DFT results

α-cristobalite SiO2(101) with 4.9 single silanols per nm², band of the bend of OH bonded to Ru and Si (one mode per cell) at the reacting site before the step O-Ru(EtCp)* + N2H4 → O-Ru(NHNH2)* + EtCpH (earlier: Ru(EtCp)(dmpd) binds at O-H and loses dmpd as Hdmpd; dmpd = 2,4-dimethylpentadienyl), 1.6 nm² cell | r2SCAN+rVV10 (remark: not checked against measurements) | IIR per cell (E ⊥ surface) 8.7 km/mol
a-InGaZnO4 with 6.9 surface OH sites per nm², band of the O-H stretch of hydrogen-bonded OH bonded to Hf and In (one mode per cell) at the reacting site before the step O-H* + O-HfCl3* → (O)2HfCl2* + HCl (earlier: HfCl4 binds at O-H and loses Cl as HCl), 1.2 nm² cell | r2SCAN+rVV10 (remark: not checked against measurements; one small patch, and a learned potential made the glass) | IIR per cell (E ⊥ surface) 260 km/mol
clean Si(001)-2×1, band of the rock of GeH2 bonded to two Ge (mixed with the rock of GeH2 bonded to Ge; one mode per cell) at the reacting site after the step Ge2H6(g) → Ge2H5* + H* (at neighbouring atoms of two dimers in one row (bare Si and bare Ge)), 2.4 nm² cell | rev-vdW-DF2 (remark: not checked against measurements; the product may have lower forms; less sure, as it couples to atoms that were held) | IIR per cell (E ⊥ surface) 0.0 km/mol
(0001) surface of β-Si3N4 bearing 6.0 NH2 and 6.0 NH per square nanometer, band of the wag of NH2 bonded to Hf and Si (mixed with the skeletal bend at Si bonded to four N; the lower in wavenumber of 2 such; one mode per cell) at the reacting site before the step N-H* + N-Hf(NH2)3* → (N)2Hf(NH2)2* + NH3 (earlier: HfCl4 binds at N-H and loses Cl as HCl, then NH3 replaces the grafted group's Cl with NH2, releasing HCl (three times)), 1.5 nm² cell | PBEsol (remark: not checked against measurements; less sure, as it couples to atoms that were held; rough, from few k-points) | integrated IR absorption intensity per cell, summed over both in-plane polarisations 37 km/mol